Compound  Space group  System  Theory  Remark  ⁶⁹Ga quadrupolar coupling constant CQ [MHz]  Voronoi spin population of the atom [electrons]
wurtzite GaN  P63mc  P on N's site next to interstitial H, charge 0, spin 1/2, about Cs symmetry, nucleus: Ga with 4 N at 1.91 to 1.96 Å, 4.21 Å from the atom with the most spin, mean of 2 alike  DD-PBE0 on HSE06 geometries  this charge is never the stable one  6.43  0.005